{"compound": "Ca2Sn3O8", "space_group": "C2/m", "method": "an optimally tuned hybrid (PBE-based, with a spin-orbit correction)", "calculated excess of the least direct gap over the band gap, by the optimally tuned hybrid [eV]": 0.28}
{"compound": "pyrochlore terbium tin oxide", "method": "an optimally tuned hybrid (PBE-based)", "remark": "4f levels left out", "calculated excess of the least direct gap over the band gap, by the optimally tuned hybrid [eV]": 0.00, "tuned share of exact exchange at short range [%]": 25.6, "spread of the Wannier function that it's tuned on [Å²]": 1.08}
{"compound": "TlCu2TaS4", "space_group": "Ama2", "method": "an optimally tuned hybrid (PBE-based, with a spin-orbit correction)", "calculated excess of the least direct gap over the band gap, by the optimally tuned hybrid [eV]": 0.02}
{"compound": "Ga1 Mg2 N4 Sb1", "space_group": "Pmn2_1, No. 31", "method": "an optimally tuned hybrid (PBE-based, with a spin-orbit correction)", "calculated excess of the least direct gap over the band gap, by the optimally tuned hybrid [eV]": 0.00}
{"compound": "Ba1 Cu2 O2", "space_group": "I4_1/amd, No. 141", "system": "permittivity: HSE06", "method": "an optimally tuned hybrid (PBE-based, from HSE06's permittivity, with a spin-orbit correction)", "calculated excess of the least direct gap over the band gap, by the optimally tuned hybrid [eV]": 0.00}
{"compound": "Ga2 Si1 Te1", "space_group": "I-42d, No. 122", "method": "an optimally tuned hybrid (PBE-based, with a spin-orbit correction)", "calculated excess of the least direct gap over the band gap, by the optimally tuned hybrid [eV]": 0.13}
{"compound": "Lu1 Mo1 O4", "space_group": "P-1, No. 2", "method": "an optimally tuned hybrid (PBE-based, with a spin-orbit correction)", "calculated excess of the least direct gap over the band gap, by the optimally tuned hybrid [eV]": 0.09}
{"compound": "Sc2Ti2O7", "space_group": "C2/m", "method": "an optimally tuned hybrid (PBE-based)", "calculated excess of the least direct gap over the band gap, by the optimally tuned hybrid [eV]": 0.14, "tuned share of exact exchange at short range [%]": 24.8, "spread of the Wannier function that it's tuned on [Å²]": 1.07}